- ordered AlP₀.₅Sb₀.₅(112̄0) (space group R3m, #160), 8.3 Å film: PBE+D3 E_vac − E_CBM 4.1 eV
- lead sulfide(112̄0) (space group P6₃mc, #186), 8.2 Å film: DFT (PBEsol) E_vac − E_CBM 3.6 eV [measured: PbS (Fm-3m): electron affinity 4.6 eV (300 K)]
- aluminum arsenide(110), 4.0 Å film: hybrid DFT (HSE06) E_vac − E_CBM 3.5 eV [measured: AlAs (zincblende, F-43m): electron affinity 3.51 eV (298 K)]
- wurtzite magnesium telluride(112̄0), 6.8 Å film: hybrid DFT (HSE06) E_vac − E_CBM 2.9 eV